Q: What does r2SCAN+rVV10 give for the Bi2Se3(100) surface (P21/m) (21.7 Å thick film)?
A: The ionization potential is 5.83 eV.

Q: What does hybrid DFT (HSE06) give for the CaSnF6(001) surface (Fm-3m) (4.2 Å thick film)?
A: The ionization potential is 10.58 eV.

Task: estimate the r2SCAN+D4 result for the (100) surface of LaBiO2Te (I4mm) (4.0 Å film).
Answer: ionization potential 4.59 eV

Q: What does HSEsol give for the BaNb2O6(100) surface (Pbam) (9.1 Å thick film)?
A: The ionization potential is 6.87 eV.

Q: What does r2SCAN+SOC give for the Ga3Al2P4Sb(11-20) surface (R3m) (5.9 Å thick film)?
A: The ionization potential is 5.33 eV.

Task: estimate the DFT (r2SCAN) result for the CsUAuTe3(110) surface (Cmcm) (12.5 Å thick film).
Answer: ionization potential 4.74 eV

Task: estimate the DFT (LDA) result for a two-dimensional crystal of As2O3 (C2) (3-layer).
Answer: ionization potential 6.04 eV

Q: What does DFT (LDA) give for the KNaCu2Te2(11-20) surface (P-3m1) (4.4 Å thick film)?
A: The ionization potential is 4.27 eV.

Task: estimate the MS1 result for the Ga2AlB2P5(010) surface (Cm) (5.3 Å thick film).
Answer: ionization potential 5.54 eV

Task: estimate the MS1 result for the (100) surface of HfO2 (Pmn21) (6.8 Å film).
Answer: ionization potential 5.84 eV

Q: What does optB88-vdW give for P substituting for S (site 2 of 5) in a sheet of ZrSn4S10 (1 in 20) (remark: doubtful)?
A: The ionization potential is 6.45 eV.

Task: estimate the hybrid DFT (HSE06) result for the WSTe(001) surface (F-43m) (5.1 Å thick film).
Answer: ionization potential 5.05 eV